DFT results

monoclinic NbSe₂Br₂ (No. 12), element: Se / r2SCAN, with a core hole / mean Se 3d5/2 core-level binding energy from core-hole calculations 54.71 eV / range of Se 3d5/2 core-level binding energies across sites 0.03 eV
ArTiH2Se4 (Pmn21), element: Se / r2SCAN, with a core hole / mean Se 3d5/2 core-level binding energy from core-hole calculations 54.33 eV / range of Se 3d5/2 core-level binding energies across sites 1.74 eV
In2HSe3I (Cm), element: Se / r2SCAN, with a core hole / mean Se 3d5/2 core-level binding energy from core-hole calculations 53.77 eV / range of Se 3d5/2 core-level binding energies across sites 2.07 eV